Calculated properties

* BaSb2B2O7 (R32, no. 155): mTASK me* 0.66 m0
* HfPt3S6Se2 (P3m1, no. 156): optPBE-vdW me* 0.65 m0
* ScAgSSe (R-3m): r2SCAN me* 0.94 m0
* Na2LiTaS4 (P-42m, no. 111): EV93 (remark: doubtful) me* 1.87 m0
* Rb2PdCdHgCl8 (Cm, no. 8): mBEEF me* 2.80 m0
* LiSr2CuO4 (P4/mmm): r2SCAN+D4 me* 1.25 m0
* CaMg2CdO4 (Cmmm): PBEsol me* 0.29 m0
* Cd5OTe4 (I-4m2, no. 119): r2SCAN me* 0.08 m0
* Zn5CdTe6 (P31m, no. 157): AM05 me* 0.09 m0
* Mg2AsP7 (P1, no. 1): PBEsol (remark: doubtful: the gap is so narrow that the bands may be inverted) me* 0.37 m0
* Ba3SrTaNbO9 (P3m1, no. 156): BEEF-vdW me* 1.04 m0
* MgCd5Se4Te2 (P31m): optB88-vdW me* 0.09 m0
* Na4SrAs2 (R-3m, no. 166): r2SCAN me* 0.12 m0
* CsAg2Br3 (Immm, no. 71): r2SCAN me* 0.30 m0
* In4AlP5 (Imm2): LDA me* 0.08 m0
* Na2TlBiIBr5 (P1, no. 1): r2SCAN+D4 (remark: doubtful) me* 0.95 m0
* Pb5S2Se3 (R3m, no. 160): r2SCAN me* 0.43 m0
* Na2ZnHfSeS3 (Cm, no. 8): r2SCAN me* 0.66 m0
* Be2GeSiAs4 (I-4): LAK me* 0.32 m0
* CdMg2STe2 (C222, no. 21): PBEsol me* 0.12 m0
* Ga4AlAs2Sb3 (Imm2, no. 44): r2SCAN me* 0.05 m0
* Sr2HfS4 (I4/mmm, no. 139): r2SCAN (remark: doubtful) me* 0.27 m0
* K2NaInBr4 (P2/m, no. 10): rev-vdW-DF2 me* 0.57 m0
* RbNaIn2Br4 (P2/m, no. 10): r2SCAN+SOC (remark: doubtful) me* 0.43 m0